{"formula": "MnPt8", "sg": "I4/mmm", "case": "neutral antisite manganese on the platinum sublattice (Mn_Pt) (next to 1 Mn and 11 Pt), 27-atom supercell", "xc": "r2SCAN", "DOS within ~0.4 eV of EF [states/eV per atom]": 0.961, "spin polarization around the Fermi energy [%]": 20.89, "maximum atom-resolved spin moment [μB]": 4.140}
{"formula": "HfFe4Ge2", "sg": "P4_2/mnm", "case": "(100) facet, 6.9 Å slab", "xc": "PBEsol", "vacuum work function [eV]": 4.57}
{"formula": "Ba2Ag2CoO2Se2", "sg": "I4/mmm", "case": "(100) surface, 6.0 Å film", "xc": "PBEsol", "average nearest-neighbor distance ⟨dNN⟩ [Å]": 2.372, "geometric slab thickness excluding atomic radii [Å]": 4.924, "shortest interatomic distance [Å]": 1.835}
{"formula": "KRbAsOF5", "sg": "Imm2", "xc": "SevenNet-l3i5 (machine-learned potential)", "average volume per atom [A^3/atom]": 18.0}